crystal	space group	case	method	result
HgCd$_{3}$S$_{3}$Te	R3m, #160	-	SevenNet-l3i5 (machine-learned potential)	C$_{44}$ 11.91 GPa; ν$_{VRH}$ 0.369; speed of sound (longitudinal, polycrystalline) 3.401 km s⁻¹; transverse sound velocity v$_{t}$ of the polycrystalline aggregate 1.549 km s⁻¹; Debye temperature (elastic) 169.9 K
Cu$_{2}$ZnPbSe$_{4}$	I-4, #82	under an applied pressure of 4 GPa	DFT (r2SCAN)	average volume per atom 22.6 Å³ per atom